Simulation summary

| formula | space group | case | method | E$_{f}$ [eV] |
|---|---|---|---|---|
| InLa$_{2}$Ge | Amm2, #38 | point defect $\mathrm{In_{La}}^{×}$ (next to 3 Ge and 4 In), 28-site supercell, all Δμ = 0 relative to the elemental phases | r2SCAN | 1.29 |
| ordered Mg$_{0.375}$Cd$_{0.625}$S$_{0.75}$Se$_{0.25}$ | Cm, #8 | point defect $\mathrm{V_{Mg}}^{×}$ (next to 3 S and 1 Se), 32-site supercell, all Δμ = 0 relative to the elemental phases | PET-OMAD-S (machine-learned potential) | 5.19 |